DFT results

Ti36Al24N40 in amorphous form, quenched from the melt
functional: r²SCAN on PBEsol geometries
remark: a learned potential made the glass
D(EF): 0.39 states/(eV atom)

ordered Hf0.5Zr0.5O2 (Pc), C substituting for O neighboring Y substituting for Zr (C(O)–Y(Zr)), polar orthorhombic phase, Hf and Zr in alternate (001) planes, charge -1, on the O site with 2 Hf at 2.13 to 2.25 Å and 2 Zr at 2.13 to 2.26 Å, atom: C with 1 O at 1.59 Å, 2 Hf at 2.11 to 2.32 Å, 1 Zr at 2.12 Å and 1 Y at 2.45 Å, part of the defect
functional: r²SCAN ΔSCF
remark: such values missed their lab check
C 1s core-level shift with respect to C_O in the -2 charge state: 2.55 eV
initial-state C 1s binding-energy shift with respect to the C_O defect with charge -2: 2.23 eV
final-state component of the C 1s CLS (vs. C_O with q = -2): 0.32 eV

monoclinic HfO2 (P21/c), In on Hf's site next to Y on Hf's site, charge -1, spin 1/2, about C1 symmetry, nucleus: O with 4 Hf at 2.14 to 2.26 Å, 2.69 Å from the atom with the most spin
functional: HSE06
remark: this charge is never the stable one
¹⁷O HFC principal value Aii (lowest in magnitude): 0.18 MHz
¹⁷O principal hyperfine coupling constant (middle by magnitude): 0.26 MHz
¹⁷O principal hyperfine coupling constant (largest in magnitude): -14.1 MHz
core-polarization contribution to the ¹⁷O isotropic hyperfine coupling constant: 3.69 MHz

amorphous In-Ga-Zn-O (In:Ga:Zn = 3:2:1), O atom (of a hydroxyl; neighbours Ga at 2.02 Å (which has 5 O), In at 2.17 Å (6 O), In at 2.21 Å (6 O); H at 0.994 Å; 0.99 Å from the defect) at interstitial H (charge +1; as a hydroxyl; nearest metals Ga at 2.4 Å, Ga at 2.6 Å, Ga at 2.6 Å, In at 2.6 Å and In at 2.9 Å)
functional: r²SCAN with half a core hole
remark: such values missed their lab check; a learned potential made the glass
oxygen K-edge absorption threshold shift ΔE relative to the same atom in the absence of the defect: 2.20 eV
E_centroid(with defect) − E_centroid(without defect) for the same atom's O K-edge absorption: 1.73 eV

MoSSe/MoSSe bilayer whose lower layer has its Se side up and upper layer its Se side down (S-Mo-Se then Se-Mo-S from the bottom), sliding from AbA BcB to AbA CaC, P⊥ = 2 GPa, sites bottom → top, anions uppercase
functional: HSE06-D3(BJ) on r²SCAN+rVV10 geometries
remark: not checked against measurements
change in the electrostatic potential discontinuity, top-side minus bottom-side vacuum: 115.0 mV
half the magnitude of the change in 2D out-of-plane polarization on switching: 0.509 pC/m

S substituting on the Si site at the (211) twin interface in C11b-type WSi2, Si substitutional site, 2.5 Å off the boundary plane, 1 solute/0.85 nm²
functional: r2SCAN
remark: not checked against measurements
energy change on moving the solute from a substitutional site in bulk WSi2 to the segregation site: -0.45 eV

amorphous In-Ga-Zn-O (In:Ga:Zn = 2:1:1), O atom (bonded to 1 In, 1 Ga and 2 Zn at 1.90 to 2.29 Å), non-defective cell, melt-quench realization 8
functional: HSE06 on r²SCAN geometries
remark: such values missed their lab check; a learned potential made the glass
¹⁷O quadrupole coupling C_Q (eQV_zz/h): 3.97 MHz

C vacancy with added 4 H near the interface of SiO2 on the polar faces of 4H-SiC, in the 4H-SiC, 3.8 Å away from interface 1 with SiO2, Si face (0001)
functional: r2SCAN
remark: one site in one model; shallow levels aren't counted
trap charge state in equilibrium with EF at Ev of 4H-SiC: 2 e
stable charge state for EF at the 4H-SiC conduction band minimum: 0.00 e

amorphous In-Ga-Zn oxide (In:Ga:Zn = 1:4:1), O atom (bonded to 1 In and 2 Ga at 1.82 to 2.22 Å), defect-free, quenched sample 7
functional: r2SCAN
remark: such values missed their lab check; a learned potential made the glass; the sign means little, as η is near 1
¹⁷O quadrupole coupling C_Q (eQV_zz/h): 4.51 MHz
electric-field-gradient (EFG) asymmetry η: 0.96

alpha-quartz germanium dioxide (P3121), N substituting for O neighboring N substituting for O (N(O)–N(O)), charge +1, spin 1/2, about C1 symmetry, nucleus: Ge with 3 O at 1.72 to 1.75 Å and 1 N at 1.96 Å, 3.04 Å from the atom with the most spin
functional: PBEsol on HSE06 geometries
remark: the isotropic part lacks core polarization
isotropic ⁷³Ge hyperfine constant: -0.40 MHz
b(⁷³Ge) (hyperfine tensor with A∥ = a + 2b): -0.75 MHz

aqueous oxidation of the Si-Sb bond of SiH2(OH)-SbH2 (a cluster model of antimony-doped silicon) by H2SO5, 3 additional explicit water molecules, 1 M preassociated etchant, single-step oxidation
functional: ωB97M-V/SMD//B3LYP-D4
remark: this method missed its lab check
G(reactant complex) − G(separated reactants) at 25 °C: 16.9 kJ mol⁻¹
ΔG‡ relative to separated reactants for Si-O bond formation, Sb-O bond formation, Si-Sb bond breaking, O-O bond breaking and 2 H transfers, 25 °C: 67.4 kJ mol⁻¹
product-complex free energy at 25 °C, referenced to the free reactants: -439.9 kJ mol⁻¹

P3̅m1 HfS2 with Nb at 1.7×10²¹ cm⁻³ on 11.1% of Hf sites, layered bulk, neutral dopants in a periodic supercell, undoped r2SCAN+rVV10 lattice parameters, without SOC
functional: HSE06 on r²SCAN+rVV10 geometries
remark: not checked against measurements; its carriers are neither clearly free nor bound
calculated centre of the second-lowest majority-spin Nb d defect level in the gap relative to the valence-band edge: 1.48 eV
calculated bottom of the second-lowest majority-spin Nb d level in the gap (above the valence band edge): 1.48 eV
calculated top of the second-lowest majority-spin Nb d level in the gap (above the valence band edge): 1.48 eV
percentage occupation of the second-lowest majority-spin Nb d-derived level in the band gap: 0.0 %
share on Nb of the second-lowest majority-spin Nb d level in the gap: 64 %

anatase titanium dioxide (I41/amd), F substituting for O neighboring N substituting for O (F(O)–N(O)), charge +1, spin 1/2, about Cs symmetry, nucleus: O with 3 Ti at 1.81 to 2.06 Å, 2.55 Å from the atom with the most spin
functional: DD-PBE0 on HSE06 geometries
remark: this charge is never the stable one
a_iso(¹⁷O): -1.20 MHz
A_dip(¹⁷O) (A∥ = A_iso + 2A_dip): -1.70 MHz
quadrupolar coupling constant χ of oxygen-17: 0.93 MHz
integrated spin magnetization in the atom's Voronoi volume: 0.012 electrons

Sn_5 cluster adsorbed on Rh(111), lowest-lying isomer found, unreacted with the support
functional: RPBE
remark: the same calculation in r2SCAN+rVV10 missed its lab check; the program warned about an electronic state
energy released per atom when isolated adatoms aggregate into the cluster (positive if exothermic): 0.04 eV
energy cost of splitting off one atom as an isolated adatom: 0.02 eV
binding energy per atom relative to free atoms (positive = bound): 4.11 eV
energy cost of dividing into two surface-bound clusters with 3 and 2 atoms: -0.01 eV

hydroxylated rutile SnO2(110) with 4.7 terminal OH and 4.7 μ-OH per nm², reaction O-SnMe3* + H2O → O-SnMe2(OH)* + CH4 (co-reactant's ligand exchange; following O-H* + SnMe4 → O-SnMe3* + CH4; the grafted Sn is bonded to one O of the surface), 1.29 nm² surface cell
functional: ωB97M-V//r²SCAN+rVV10
remark: r2SCAN+rVV10 missed its lab check on barriers; other bonds change too; sensitive to the slab's thickness
forward reaction barrier from the adsorbed state: 1.75 eV
apparent barrier referenced to separated reactants: 1.08 eV
reverse barrier height with respect to the products in their adsorbed state: 2.17 eV

non-crystalline In-Ga oxide of metal composition In:Ga = 1:5, O atom (bonded to 3 Ga; 2.71 Å from the defect) at an O vacancy holding one H (charge +1; as H on metal; the missing O was bonded to 4 Ga; nearest metals Ga at 1.9 Å, Ga at 2.1 Å, Ga at 2.5 Å, Ga at 2.7 Å and Ga at 3.0 Å)
functional: LAK on r²SCAN geometries
remark: such values missed their lab check; a learned potential made the glass; the structure isn't a minimum in HSE06; includes a lasting rearrangement of the glass
¹⁷O quadrupole coupling C_Q (eQV_zz/h): 6.82 MHz